Calculated properties

According to SOGGA, the (11-20) surface of CaSn2Te3 [P-3m1] (6.7 Å film) has a conduction band minimum below the vacuum level of 4.0 eV.
At the BEEF-vdW level, a trigonal Ge₃SeTe₂(112̄0) slab [P3m1, #156] (4.1 Å film) shows a conduction band minimum below the vacuum level of 4.2 eV.
At the HLE16 level, a trigonal AlAsInSb(112̄0) slab [P3m1, #156] (4.3 Å film) shows a conduction band minimum below the vacuum level of 4.2 eV.
At the HSE06 level, a monoclinic O₄ScY(010) slab [Cm, #8] (3.5 Å film) shows a conduction band minimum below the vacuum level of 1.6 eV.
At the MGGAC level, an orthorhombic ordered AgCl₀.₅Br₀.₅(010) slab [Fmm2, #42] (5.9 Å film) shows a conduction band minimum below the vacuum level of 3.7 eV.
At the HSE06 level, the Va_O⁰ defect (next to 1 Ni and 2 Pt) in a sheet of NiO₈Pt₃ (36-atom cell) shows a conduction band minimum below the vacuum level of 6.8 eV.
At the WC level, the (110) surface of RbKNaSb [F-43m] (14.4 Å film) shows a conduction band minimum below the vacuum level of 1.8 eV.
According to PBEsol, a trigonal AlAs₃Ga₂(101̄0) slab [P31m, #157] (18.0 Å film) has a conduction band minimum below the vacuum level of 4.0 eV.
At the PBEsol level, a hexagonal Li₂S(112̄0) slab [P6₃/mmc, #194] (7.8 Å film) shows a conduction band minimum below the vacuum level of 1.8 eV.
At the LDA level, a tetragonal BeCd₃S₄(100) slab [I4̄2m, #121] (8.4 Å film) shows a conduction band minimum below the vacuum level of 5.6 eV.
At the HSE06 level, a pyrite N₂Pd(001) slab [Pa3̄, #205] (9.7 Å film) shows a conduction band minimum below the vacuum level of 4.1 eV.
At the HISS level, a monoclinic As₂In₅NP₂(010) slab [Cm, #8] (4.1 Å film) shows a conduction band minimum below the vacuum level of 3.4 eV.
According to HISS, the (010) surface of K2HgTe2 [C2/m] (14.1 Å film) has a conduction band minimum below the vacuum level of 2.7 eV.
According to r²SCAN, the (110) surface of MgZnSe2 [Pna21] (10.7 Å film) has a conduction band minimum below the vacuum level of 3.4 eV.
At the r²SCAN level, a rhombohedral ordered GeSe₀.₅Te₀.₅(112̄0) slab [R3m, #160] (4.1 Å film) shows a conduction band minimum below the vacuum level of 4.0 eV.
At the MGGAC level, the (100) surface of CaTi2WO8 [C2/m] (10.5 Å film) shows a conduction band minimum below the vacuum level of 4.9 eV.
At the r²SCAN+D3(BJ) level, an isolated sheet of trigonal F₂MnO₆S₂ [P3̄, #147] (3 layers) shows a conduction band minimum below the vacuum level of 2.3 eV.
At the PBEsol level, the Va_Se⁰ defect (site 1 of 3) in a sheet of MoSSe₃W (36-atom cell) (remark: doubtful) shows a conduction band minimum below the vacuum level of 4.5 eV.
At the PBEsol level, an orthorhombic BrCs₂I₃Pb(010) slab [Immm, #71] (9.3 Å film) shows a conduction band minimum below the vacuum level of 3.2 eV.
At the HISS level, a triclinic Br₃CsIn(010) slab [P1̄, #2] (22.5 Å film) shows a conduction band minimum below the vacuum level of 2.7 eV.
At the PBEsol level, the (11-20) surface of CaCu2S2 [P-3m1] (15.4 Å film) shows a conduction band minimum below the vacuum level of 2.8 eV.
According to rVV10, a sheet of WSeTe [Pmmn] (1 layer) has a conduction band minimum below the vacuum level of 3.8 eV.
According to r²SCAN, the (10-10) surface of AcOH [R-3m] (6.0 Å film) has a conduction band minimum below the vacuum level of 2.0 eV.
At the HSEsol level, Hg substituting for Cu in a sheet of CuC4N2H4Cl2 (1 in 4) shows a conduction band minimum below the vacuum level of 3.8 eV.
At the r²SCAN+rVV10 level, an orthorhombic NiO₆V₂(010) slab [Amm2, #38] (10.7 Å film) shows a conduction band minimum below the vacuum level of 6.4 eV.
At the HSE06 level, a tetragonal MoO₆Sc₂(001) slab [P4₂/mnm, #136] (4.6 Å film) shows a conduction band minimum below the vacuum level of 2.0 eV.
At the PBEsol level, a triclinic CuGd₃O₆(110) slab [P1̄, #2] (5.9 Å film) (remark: doubtful: the cells may differ in a second way, such as a distortion that only some of them made, so their differences needn't come from the stated change) shows a conduction band minimum below the vacuum level of 4.7 eV.
At the r²SCAN+D3(BJ) level, an isolated sheet of rhombohedral At₂FLa [R3m, #160] (1 layer) shows a conduction band minimum below the vacuum level of 3.5 eV.
According to r²SCAN+D3(BJ)-ATM+SOC, a monoclinic Ga₂InP₃(100) slab [C2, #5] (5.9 Å film) has a conduction band minimum below the vacuum level of 4.6 eV.
At the LDA level, an isolated sheet of AsP shows a conduction band minimum below the vacuum level of 4.3 eV.
According to HISS, a monoclinic ordered Sc₀.₅Ga₀.₅N(010) slab [Cm, #8] (8.4 Å film) has a conduction band minimum below the vacuum level of 1.9 eV.
At the PBEsol level, the (100) surface of PbClI [P4/nmm] (14.2 Å film) shows a conduction band minimum below the vacuum level of 3.7 eV.